ωB97M-V/SMD//B3LYP-D4 with no outer waters predicts that [MoO$_3$F(OH)]²⁻ in aqueous solution (distorted trigonal bipyramidal, singlet) has a Wiberg bond order of the Mo–F bond of 0.29, a smallest Mo–O Wiberg index among the oxo groups of 1.43, a highest Wiberg bond index between molybdenum and an oxo oxygen of 1.47 and a Wiberg bond order of the Mo–hydroxide bond of 0.59.